Calculated properties

| compound | space group | case | theory | remark | electron effective mass [m_e] |
|---|---|---|---|---|---|
| GeAs4S7 | P-3m1 | - | GLLB-SC | - | 0.27 |
| MgPb3TeSSe2 | #12 | - | GGA-PBEsol | doubtful | 0.19 |
| HfAg3NaTe4 | #215 | +2.4% uniaxial strain along [001] | AK13 | - | 1.70 |
| MoWS3Te | - | 2D slab | GGA-PBEsol | - | 0.51 |
| InKP2S7 | #5 | - | HSE | doubtful | 1.27 |
| zinc-blende SiGe | - | +2% uniaxial strain along [001], other dimensions held | GFN1-xTB (tight binding) | - | 0.32 |
| CO2 | #136 | at 2 GPa | sX-LDA | - | 0.66 |
| Cd3STe2 | #44 | -3% biaxial strain in the (001) plane | DFT-LDA | - | 0.06 |
| CBr3F3Ge | #12 | at 1 GPa | r2SCAN+D3(BJ) | - | 1.58 |
| LuMg2SbO6 | #146 | - | BEEF-vdW | - | 0.41 |
| C10H24Cu2N4O8 | #2 | at 1 GPa | SCAN+rVV10 | not the ground state; doubtful | 4.94 |
| C10H8Br2F2N2Pt | #2 | at 0.5 GPa | r2SCAN+D3(BJ) | - | 1.75 |
| KCs2HS2O8 | #12 | on the lattice of Cs2KHSe2O8 | r2SCAN+D3(BJ)-ATM | - | 0.50 |
| NaVN2 | Fd-3m | - | GGA-PBEsol | - | 0.25 |
| dimorphite (As4S3) | #62 | +0.5% biaxial strain in the (001) plane | r2SCAN+D3(BJ) | - | 1.00 |
| ScGe2SbTe5 | #156 | - | rev-vdW-DF2 | doubtful: two programs disagree under rev-vdW-DF2 | 0.24 |